Calculated properties

non-crystalline SiO2 bearing 4.1 surface OH groups per nm², reaction O-H* + O-SnMe3* → (O)2SnMe2* + CH4 (later ligand exchange; following O-H* + SnMe4 → O-SnMe3* + CH4; the grafted Sn is bonded to one O of the surface), 1.45 nm² cell | r2SCAN+rVV10 (remark: one patch of a glass that a learned potential made; charges from the smooth valence density) | Bader charge QB (reacting O, TS): -1.47 e | Bader charge QB (reacting H, TS): 0.53 e | Bader charge QB (reacting Sn, TS): 1.89 e | Bader charge QB (reacting C, TS): -0.43 e